r2SCAN+D3(BJ) predicts that I(Se) (site 1 of 2) in BaGa₂Se₄ (Cccm) (1 of 16 replaced) (remark: doubtful: it includes the strain energy of another functional's geometry) has a substitution energy of 1.52 eV. PBEsol+D3(BJ) gives neutral V(Zn) (site 3 of 3) in MgZn₅O₆ (P2) (24-atom supercell, referenced to the pure elements) (remark: doubtful: it includes the strain energy of another functional's geometry) an energy of formation of 6.17 eV. r²SCAN gives the (101) surface of Hf5MnRh4 (P4/mmm) (9.4 Å film) a surface energy σ of 2.54 J/m2. HSE06 predicts that neutral V(O) (site 3 of 4) in Rb₄CuSi₂O₇ (P-1) (28-atom supercell) has a mean outward relaxation of the nearest neighbours around the defect of -0.121 Å and a maximum change in position of a host atom of 0.134 Å. r2SCAN+SOC predicts that Hf₅CN₄ (C2/m) has a density of states within about 0.2 eV of the Fermi energy of 0.258 states/eV per atom. r²SCAN gives Al(Pd) in PdSe₂ (Pa-3) (1 of 8 replaced) a density of states within about 0.4 eV of the Fermi energy of 0.553 states/eV per atom. r²SCAN gives a neutral Zr vacancy (7-fold site) in Zr5Pb3Sb (P63/mcm) (36-atom cell) a density of states within about 0.4 eV of the Fermi energy of 0.558 states/eV per atom. r²SCAN gives neutral V(Te) (next to 4 Cd) in PbCd₃Se₂Te₂ (Pm) (32-atom supercell, referenced to the pure elements) an energy of formation of 2.96 eV. HISS predicts that the (110) Co₄ZnGa₃ surface (P4/mmm) (t_film = 4.0 Å) has a computed bandgap energy of 0.00 eV. LDA gives Bi substituting for Te (site 2 of 3) in Mg3Cd2ZnTe6 (P-4m2) (1 in 24) (remark: doubtful) a total magnetization of the cell of 0.985 μB and a largest single-site spin moment (m_max) of 0.359 μB. r²SCAN gives the (110) surface of La3ZnIn2 (P4/mmm) (10.6 Å film) a surface energy σ of 0.80 J/m2. PBEsol predicts that the (10-10) surface of Zn3SeTe2 (P63mc) (7.2 Å film) has a surface energy σ of 0.28 J/m2.